Simulation summary

We ran TASK on r2SCAN geometries on O-doped 4H-SiC (P6₃mc, 3.0×10²¹ cm⁻³, 6.25% of C sites substituted) (neutral dopants in a periodic cell, on a hexagonal site adjacent to 4 Si, pure-host r2SCAN lattice, site symmetry m, spin-orbit coupling excluded) (remark: not checked against measurements; the structure may be peculiar to so small a cell; another form is close in energy, and other methods may prefer it; the conduction band edge is ill-defined) and found that its doping shift of the fourth-lowest component of the split conduction band edge is 0.562 eV, its spectral-weight fraction of the fourth-lowest CBM-derived level is 8 %, its shift on doping of the fifth-lowest level into which the conduction band edge splits is 0.671 eV and its spectral weight of the fifth-lowest level into which the conduction band edge splits is 9 %. When a Mg–Hf defect pair (Mg_{Al}–Hf_{Al}) in wurtzite AlN (lowest-energy configuration for each charge state) is calculated with HSE06 (remark: not checked against measurements), the V_rel (q = 0) is 12.1 Å^3, the strain derivative of the formation energy in charge state 0 under tensile biaxial strain in the (001) plane is -334 meV/%, the strain sensitivity of the defect formation energy under [100] uniaxial tensile stress, signed minimum over orientations (q = 0) is -127 meV/% and the dE_f/dε for uniaxial stress ∥ [100] (ε > 0 in tension, q = 0, max. over orientations) is -115 meV/%. When a C–Be defect pair (C_{B}–Be_{B}) in h-BN (space group P63/mmc) (at the measured lattice, charge -1, spin 1/2, about Cs symmetry, nucleus: B with 3 N at 1.44 to 1.45 Å, 2.47 Å from the atom with the most spin) is calculated with DD-PBE0 on HSE06 geometries, the isotropic hyperfine parameter a for ¹¹B is 3.04 MHz, the b(¹¹B) (A∥ = a + 2b) is 2.31 MHz, the C_Q(¹¹B) is 3.46 MHz and the spin-up minus spin-down electron count in the atom's Voronoi cell is 0.039 electrons. When the reaction H* + H* → H2(g) (recombinative desorption) at two bonded surface atoms (Ga-H and N-H) on otherwise clean GaN(10-10) under −1.5% in-plane strain (cell cross-section 1.28 nm² parallel to the surface) is calculated with HSE06-D3(BJ)//r2SCAN+rVV10 (remark: r2SCAN+rVV10 missed its lab check on barriers), the E_a is 2.58 eV and the reverse activation barrier measured from the adsorbed final state is 0.72 eV. We ran r²SCAN on interstitial H atom in the vicinity of the a-ZrO2/a-Al2O3 interface (host a-Al2O3, depth from interface 2: 0.3 Å, bonded neighbors: 1 O at q = +1, 2 Zr at q = -1) (remark: one site in one model; the H stays a proton, with its electrons on the stack's own atoms; its depth differs with its charge; the same calculation in HSE06 missed its lab check) and found that its U_eff = E(q+1) + E(q−1) − 2E(q) at q = 0 is -3.37 eV. When an N atom (in C2H6N; bonded to 2 C, and to Si of the surface) of reacted Ta(NMe2)5 (split into C6H18N3Ta (on Si) and 2 × C2H6N (on Si)) on bare Si(100) in the p(2×2) buckled-dimer reconstruction (surface coverage 0.85 nm⁻²) is calculated with PBEsol ΔSCF on r2SCAN+rVV10 geometries (remark: not checked against measurements; other products may be lower), the shift of the N 1s binding energy relative to N bonded to 2 C and Ta in gaseous Ta(NMe2)5, mean over 5 alike atoms is 0.43 eV. When a Ga atom (bonded to 4 O at 1.82 to 1.86 Å) in amorphous In-Ga oxide (In:Ga = 1:2) (defect-free, quenched sample 5) is calculated with r2SCAN with semicore states (remark: such values missed their lab check; a learned potential made the glass), the NQCC C_Q for Ga-71 is -16.3 MHz. When a Zn atom (bonded to 5 O; to 4 O without the defect; 3.43 Å from the defect) at interstitial H (charge +1; as a hydroxyl; nearest metals Ga at 2.4 Å, Ga at 2.8 Å, Ga at 2.8 Å, Zn at 2.8 Å and Ga at 2.9 Å) in amorphous In-Ga-Zn-O (In:Ga:Zn = 1:2:1) is calculated with r²SCAN (remark: such values missed their lab check; a learned potential made the glass; includes a lasting rearrangement of the glass), the ⁶⁷Zn quadrupolar coupling constant C_Q is 26.8 MHz and the asymmetry parameter η of the electric field gradient tensor is 0.31.